Computed values

1. cubic TiN (space group Fm-3m), in biaxial tension in (111), equal strains in the plane, free along its normal: r²SCAN length of the most stretched Ti–N bond at 0% biaxial strain 2.116 Å, length of the most stretched Ti–N bond at 0.8% biaxial strain 2.123 Å, length of the most stretched Ti–N bond at 2% biaxial strain 2.135 Å, length of the most stretched Ti–N bond at 4% biaxial strain 2.156 Å, length of the most stretched Ti–N bond at 6% biaxial strain 2.176 Å, length of the most stretched Ti–N bond at 8% biaxial strain 2.198 Å